Simulation summary

Task: estimate the r2SCAN result for an In atom (bonded to 6 O; 2.38 Å from the defect) at interstitial H (charge -1; as a hydroxyl; nearest metals In at 2.1 Å, In at 2.4 Å, In at 2.4 Å, In at 2.7 Å and In at 2.8 Å) in amorphous InGaO_x (In/Ga = 2/1) (remark: such values missed their lab check, which had only other elements; a learned potential made the glass; the structure isn't a minimum in HSE06; it may ionize in a larger cell; metals trap two of the electrons, and in HSE06 such forms are almost never as stable as charge +1; the sign means little, as η is near 1).
Answer: C_Q (e²qQ/h) of ¹¹⁵In 155 MHz and electric field gradient asymmetry parameter 0.90